Computed values

The etch reaction SnF4(s) + 3 H2(g) → SnH3F(g) + 3 HF(g) of bulk SnF4 (I4/mmm) was studied in HSE06-D3(BJ)//r2SCAN+rVV10 (remark: only r2SCAN+rVV10 has a lab check's verdict), where its ΔE_rxn per atom removed (overall reaction) equals 2.26 eV.
A Si dopant on an Y site complexed with an O vacancy in cubic Y2O3 (Ia-3) (charge +3, on the Y site with 6 O at 2.25 to 2.33 Å, atom: Y with 5 O at 2.13 to 2.49 Å, 2.4 Å from the defect) was studied in HSE06 ΔSCF on r2SCAN geometries (remark: such values missed their lab check, which had only other elements), where its Y 3d core-level shift relative to the same site in the perfect crystal equals 1.29 eV and its Y 3d binding energy minus its site-averaged value in the defect-free lattice equals 1.38 eV.
An ordered monolayer of the sulfonic acid C10H5F17O3S (R-SO3H → RSO3* + H*, R = 1H,1H,2H,2H-perfluorodecyl, H* on a surface anion) on clean α-Al2O3(1-102) surface (coverage 3.08 molecules nm⁻², 3 per surface cell) was studied in rev-vdW-DF2 (remark: this kind of calculation missed its lab check), where its monolayer thickness (top atom of the uncoated surface to top atom of the molecules, excluding H) equals 14.3 Å.
the reaction Cu(P(CH3)3)(acac)* → Cu(P(CH3)3)* + acac* on Al/Cu-terminated θ-CuAl2(101) (acac: acetylacetonate) was studied in rev-vdW-DF2 (remark: this method puts whole depositions too far uphill), where its reaction energy at infinite separation of the adsorbed species equals -1.12 eV.
Within transition-state theory on r2SCAN-D4//PBE0-D3(BJ), the gas-phase reaction AlMeCl2 + H2O → AlCl2(OH) + CH4 (remark: not checked against measurements; the reactants first form a complex; the barrier from the reactants' complex may be much higher) is found to have a decadic logarithm of the rate per molecule (s⁻¹) at T = 200 °C with 100 Pa of the co-reactant of 5.0, a decadic logarithm of the rate per molecule (s⁻¹) at T = 300 °C with 100 Pa of the co-reactant of 4.5 and a decadic logarithm of the rate per molecule (s⁻¹) at T = 400 °C with 100 Pa of the co-reactant of 4.2.
Within RPBE at r2SCAN's lattice, a Si dopant on a Hf site complexed with an O vacancy in ferroelectric orthorhombic HfO2 (charge state 0, 3-fold coordinated O site, C1 symmetry) is found to have a ⟨d(Si–O)⟩ over 2 O neighbors of the defect Si of 1.781 Å.
monoclinic (P21/c) HfO2 with Se on 1.56% of the anion sites (Hf32O63Se supercell, zero stress) was studied in r²SCAN (remark: not checked against measurements), where its energy relative to the polar o-phase (Pca2_1) equals -65.4 meV per formula unit.
the attack of aqueous F⁻ on the oxide of SiGe (modeled by the Ge(OH)3-OSiH3 cluster) with rupture of the Ge–O bond (explicit solvation by 6 further H2O, 1 mol dm⁻³ etchant, by an associative mechanism) was studied in ωB97M-V/SMD//B3LYP-D4 (remark: this method missed its lab check), where its G_rel of the reactant complex (RC) at 25 °C, with the infinitely separated reactants set to zero equals -0.3 kJ/mol, its Gibbs free energy of the first transition state (Ge-F bond formation) relative to the separated reactants at 25 °C equals 24.7 kJ/mol, its ΔG of the adduct intermediate with respect to the separate reactants at 25 °C equals -4.1 kJ/mol, its ΔG‡(TS2) with respect to the separated reactants for Ge–O bond scission at 25 °C equals 49.5 kJ/mol and its Gibbs free energy of the product complex relative to the separated reactants at 25 °C equals 11.6 kJ/mol.
The etch step *Ta + *OH + HCl(g) → *Ta-Cl + H2O(g) (HCl turning OH into H2O) on amorphous Ta2O5 with 4.7 OH per nm² (1.27 nm² cell) was studied in HSE06-D3(BJ)//r2SCAN+rVV10 (remark: not checked against measurements; a barrierless path may exist; a better way to the gas may need less; a higher saddle may lie on the way; one patch of a glass that a learned potential made; the saddle covers only a later part of the step; the surface is metastable, as it has a lower form), where its overall barrier including desorption (largest rise from any state to a later one) equals 1.54 eV.
Within rev-vdW-DF2, the reaction SiHN(C(CH3)(NCH3))(CH3)* → SiN(C(CH3)(NCH3))(CH3)* + H* on Ni/Si-terminated NiSi(010) (axes b < a < c) (remark: this method missed its lab check) is found to have a barrier height from the adsorbed reactant to the transition state of 0.60 eV.
F on O's site next to Sr on La's site in rhombohedral LaAlO3 (R-3c) (charge 0, atom: Sr with 1 F at 2.54 Å, 11 O at 2.61 to 2.83 Å and 2 Al at 3.22 Å, part of the defect) was studied in r²SCAN, where its QTAIM atomic charge of Sr in the ground state equals 1.62 e.
Within rev-vdW-DF2, gaseous LiC4F9O, the monomer of Li4(C4F9O)4 (C4F9O has SMILES [O-]C(C(F)(F)F)(C(F)(F)F)C(F)(F)F) (from the P21/c polymorph, 4 formula units per primitive cell) is found to have a dipole moment μ of 6.74 D.
Within PBEsol on r2SCAN+rVV10 geometries, a freestanding (011)-oriented Hf0.5Zr0.5O2 thin film 8 cation layers thick, cut from the ferroelectric orthorhombic Pca2_1 phase (polar c axis, alternating Hf and Zr planes, 1×2 supercell, 1 OH⁻ adsorbed on the positive surface and 1 H⁺ on the negative surface per 75 Å² cell) (remark: not checked against measurements; sensitive to the arrangement of H) is found to have a vacuum level on the side the polarization points toward minus that on the opposite side of -0.11 eV.
N on P's site next to interstitial H in zinc-blende InP (F-43m) (charge +1, C3v symmetry, local vibrational mode: the 2nd highest of 4, a bend or wag of H across its bond to N, 2-fold degenerate) was studied in PBEsol at r2SCAN's lattice, where its ω_harm (64-site cell, 1 k-point) equals 805 cm⁻¹.
The reaction H(surface) + HF(g) → F(surface) + H2(g) on F-exchanged Ge(111):H (one H per top Ge atom) with 7.2 H per nm² converted to F (A = 1.25 nm² per surface cell) was studied in RPBE//r2SCAN+rVV10 (remark: r2SCAN+rVV10 missed its lab check on metals), where its coverage-averaged reaction energy, 0 → this coverage equals -0.19 eV and its average reaction energy from 4.8 per nm² to this coverage equals -0.05 eV.
the reaction Rh(cod)(Cp)* → Rh(cyclo[CCHCHCHCH])(cod)* + H* on Rh(211) precovered with 11.2 H per nm² (1.78 nm² cell, cod: 1,5-cyclooctadiene) was studied in harmonic transition-state theory on optB88-vdW//rev-vdW-DF2 (remark: the same calculation in rev-vdW-DF2 missed its lab check on clean surfaces' barriers; an adsorbate's ring lies on the surface, and has nearly left its metal; may be too fast, as any rise to the separated fragments isn't counted), where its log10(k1/s⁻¹), forward step, T = 200 °C equals -1.6, its log10(k1/s⁻¹), forward step, T = 300 °C equals 0.9 and its log10(k1/s⁻¹), forward step, T = 400 °C equals 2.6.
Within collision-limit rate theory on PW6B95-D3(BJ)//ωB97X-D3(BJ), the gas-phase oxidative addition CoCp(CO) + GeH4 → CoH(GeH3)Cp(CO) (remark: the same calculation in ωB97M-V missed its lab check on rates; no saddle was found, and the real rate may be far lower; needs a change of spin, so may be far slower; may be far slower at low pressure) is found to have a singlet-channel upper bound on log₁₀[k∞(100 °C)/(cm³ molecule⁻¹ s⁻¹)] of -9.5, a singlet-channel upper bound on log₁₀[k∞(200 °C)/(cm³ molecule⁻¹ s⁻¹)] of -9.5, a singlet-channel upper bound on log₁₀[k∞(300 °C)/(cm³ molecule⁻¹ s⁻¹)] of -9.7 and a singlet-channel upper bound on log₁₀[k∞(400 °C)/(cm³ molecule⁻¹ s⁻¹)] of -10.1.
Within HSE06, a Pt dopant on a Ga site in zinc-blende GaP (charge -2, spin 1/2, about Cs symmetry, nucleus: Pt with 4 P at 2.32 to 2.33 Å, part of the defect and with the most spin) is found to have a ∫(ρ↑ − ρ↓) dV over the atom's Voronoi cell of 0.417 electrons, a PAW-sphere s spin population of the atom of 0.002 electrons, a p-projected spin magnetization within the atom's PAW sphere of 0.017 electrons and a d-projected spin magnetization within the atom's PAW sphere of 0.286 electrons.
An ordered monolayer of the thiol C18H38S (R-SH → RS* + H*, R = octadecyl, H* on a surface anion) on hexagonal La2O3, clean (0001) surface was studied in optB88-vdW on rev-vdW-DF2 geometries (remark: not checked against measurements; a small difference, which magnifies errors; at one density or more, includes a rearrangement of the surface), where its incremental reaction energy per added molecule (2.99 → 3.74 nm⁻², negative if exothermic) equals -4.3 eV and its incremental reaction energy per added molecule (3.74 → 4.99 nm⁻², negative if exothermic) equals -0.2 eV.
A surface Si atom (bonded to 4 Si, and to O of the adsorbate; level with the adsorbate-free surface's top heavy atom) beside intact adsorbed EtOH on bare Si(111), with adatoms and rest atoms (2×2) (coverage 0.65 per nm²) was studied in HSE06 ΔSCF on r2SCAN+rVV10 geometries (remark: the real surface's full reconstruction is left out), where its BE(Si 2p3/2) relative to E_vac of the surface prior to adsorption (single-line experimental calibration) equals 105.34 eV and its ΔBE(Si 2p3/2) vs. the substrate peak equals 1.24 eV.
Within r²SCAN, N on O's site in bixbyite In2O3 (Ia-3) (net spin 0 μB at charge +1 and 1 μB at charge 0) (remark: one charge is never the lowest (negative U); one vibration describes it poorly; from an extrapolated curve; such values missed their lab check) is found to have a Huang–Rhys factor in charge state +1, starting from the geometry of charge state 0 of 23 and a Huang–Rhys factor in charge state 0, starting from the geometry of charge state +1 of 93.
Within ωB97M-V/C-PCM//B3LYP-D4, the aqueous oxidation of the Si-H bond of Si-H at a corner of a ten-atom cage cut from silicon and capped with H, as on a (111) face (a cluster model of silicon) by H2O2 with F⁻ (nonconcerted oxidation, 3 additional explicit H₂O, 1 M preformed etchant complex) (remark: this method missed its lab check) is found to have an overall free-energy barrier ΔG‡ (25 °C, largest climb from the reactants or any earlier minimum) of 127.6 kJ/mol and a log10 of the pseudo-first-order Eyring rate constant per bond in s⁻¹ at 25 °C and 1 mol/L preassociated etchant of -9.6.
An O atom (bonded to 1 In and 2 Ga; 3.34 Å from the defect) at an O vacancy holding one H (charge +1; as H on metal; the missing O was bonded to 1 In and 2 Ga; nearest metals Ga at 1.9 Å, In at 2.3 Å, Ga at 2.5 Å, Ga at 2.8 Å and Ga at 3.5 Å) in a-InGaO (In:Ga = 1:2) was studied in LAK on r2SCAN geometries (remark: such values missed their lab check; a learned potential made the glass; the sign means little, as η is near 1), where its ¹⁷O quadrupolar coupling constant C_Q equals 4.94 MHz.
a CuInP2S6-type monolayer of AgBiP2Se6 at the transition state of uniform reversal with its dipole like the polar form's (polar form with dipole up, applied vertical field D/ε0, positive upward, atoms fixed) was studied in PBEsol (remark: not checked against measurements), where its energy relative to its polar form at 2 V/nm equals 50.05 meV per 10-atom cell.
Within DD-PBE0 on HSE06 geometries, W on In's site next to a vacancy of Ga in InGaZnO4 (P2/m) (Ga and Zn ordered in rows, charge -1, spin 1/2, on the In site with 6 O at a mean 2.19 Å, about C1 symmetry) (remark: sensitive to the k-mesh) is found to have a total gallium spin population of 0.01 electrons, a total indium spin population of 0.03 electrons, a total oxygen spin population of 0.19 electrons, a total tungsten spin population of 0.77 electrons and a total zinc spin population of 0.01 electrons.
Within RPBE, Nb diffusion along the Σ7 (21-30)[0001] symmetric tilt grain boundary in hcp Ru (remark: the same calculation in r2SCAN missed its lab check) is found to have a Q along [4-510] (formation + migration) of 3.89 eV.
Within r2SCAN+rVV10 with HSE06 band edges, a Bi dopant on a Cd site in wurtzite CdS (growth conditions chosen to minimise the dopant's formation energy, chemical potentials of 0 eV (Bi) and -0.81 eV (Cd) referenced to the elements) (remark: an unsure finite-size correction; not checked against measurements) is found to have a formation energy E_f of the defect with charge +3 for a Fermi level at the top of the valence band of 0.16 eV.
Ru at an interstitial site in 3R-MoS2 (R3m) was studied in DD-RSH-CAM (remark: a lower state may be missing; less sure for a partly filled d or f shell; a charge may not be stable; this method missed its lab check), where its E_CBM - E(−1/0) equals 0.17 eV.
6.25 cat% La-doped polar orthorhombic HfO2 (Pca21) with charge-compensating vacancies on 1.56% of the oxygen sites and dopants sequentially filling neighboring cation layers perpendicular to the c axis (Hf30La2O63 supercell, zero stress) was studied in LDA, where its average low-frequency dielectric constant at constant strain equals 22.0, its static relative permittivity εr along the long axis a at constant strain equals 19.9, its static relative permittivity εr along the b axis at constant strain equals 23.5 and its static dielectric constant parallel to the polarization axis c at constant strain equals 22.5.
Within RPBE//rev-vdW-DF2, the reaction Sc(acac)3* → Sc(CH3C(O)CHC(CH2)O)(acac)2* + H* on Sc/Si-terminated ScSi(010) (axes c < a < b) (acac: acetylacetonate) (remark: this method puts whole depositions too far uphill) is found to have a reaction energy at infinite separation of the adsorbed species of -0.27 eV.
Within optB88-vdW//rev-vdW-DF2, the reaction Hf(N(CH3)2)Cp(NH)* → Hf(N(CH3)2)(Cp)* + NH* on Hf/N-terminated HfN(100) (remark: this method puts whole depositions too far uphill) is found to have a reaction energy at infinite separation of the adsorbed species of 1.61 eV.
A Pt dopant on a Ti site in tetragonal perovskite BaTiO3 (using elemental reference phases for the atomic chemical potentials) was studied in r2SCAN with HSE06 band edges (remark: the perfect host is probably unstable at 0 K; not checked against measurements), where its defect formation enthalpy with the Fermi energy at midgap equals 8.47 eV and its equilibrium charge state for a mid-gap Fermi level equals 0.00 e.